Computed values

| formula | space group | system | theory | remark | result | experiment |
|---|---|---|---|---|---|---|
| Al3Pt2 | P-3m1 | no grain boundaries, completely diffuse surface scattering, orientation average | PBEsol + a Boltzmann size-effect model | not checked against measurements; its bulk resistivity comes from a calculation that missed its lab check | thin-film resistivity at 295 K (5 nm thick) 22.7 μΩ cm; thin-film resistivity at 295 K (10 nm thick) 15.3 μΩ cm; thin-film resistivity at 295 K (20 nm thick) 11.1 μΩ cm; thin-film resistivity at 295 K (50 nm thick) 8.32 μΩ cm | - |
| CO adsorbed at aminated monoclinic HfO2(001) (bridging NH2: 3.8 nm⁻², bridging OH: 3.8 nm⁻²) | - | molecularly adsorbed at 0.95 per nm² | r2SCAN+rVV10 | the surface is metastable, as it has a lower form | deformation energy of the surface 0.08 eV; deformation energy of the adsorbate 0.00 eV; interaction energy of the deformed adsorbate and surface -0.54 eV; nonlocal dispersion term of the adsorption energy -0.15 eV; zero-point energy change on adsorption 0.06 eV; highest harmonic wavenumber of the adsorbate 2178 cm-1 | - |
| step in which adsorbed CHCHC and adsorbed O react to give adsorbed CCHC and adsorbed OH on Rh(111) | - | - | rev-vdW-DF2 | not checked against measurements | reaction energy (each species adsorbed separately) 0.52 eV | - |
| amorphous Al2O3 | - | one He atom, at one cell's bottleneck, in a ring of 5 Al and 5 O atoms, centred 1.58 Å from the nearest atom of the undisturbed glass, closest contact He to Al 1.74 Å, at the transition state | r2SCAN+rVV10 | a learned potential made the glass; bonds of the glass change | Bader charge of He -0.06 e; largest displacement of an atom of the glass 0.67 Å; strain energy of the glass 0.50 eV; strain energy that stays once the gas is removed 0.18 eV | - |
| second intermediate in the aqueous cleavage of the Ti-N bond of Ti(OH)3-NHTi(OH)3 (a cluster model of the oxidised surface of a nitride of Ti) by H2SO4 | - | 3 further explicit waters, etchant at 1 mol/L, its parts already together, a path on which the metal first binds the new group; at this point: with the bond whole and a new group other than water on the metal | ωB97M-V/SMD//B3LYP-D4 | - | Ti-N Wiberg bond order (bond to the leaving group) 0.52; intrinsic atomic orbital charge on the central Ti 1.46 e; intrinsic atomic orbital charge on the leaving N -0.91 e | - |
| gas-phase dissociative ionization e⁻ + AuMe(N2) → AuMe⁺ + N2 + 2 e⁻ | - | - | PBE0-D3(BJ)//ωB97X-D3(BJ) | not checked against measurements | thermochemical threshold energy at 0 K 9.99 eV | - |
| Al(C2H5)3F adsorbed on Al-terminated γ-TiAl(110) | - | - | optB88-vdW//rev-vdW-DF2 | the same calculation in rev-vdW-DF2 missed its lab check | formation energy (against Al(s), CH4(g), HF(g) and H2(g)) 1.03 eV | - |
| vanadium disilicide | P6222 | - | r2SCAN | - | formation energy -0.46 eV/atom | formation enthalpy -30 kcal/mol (298 K) |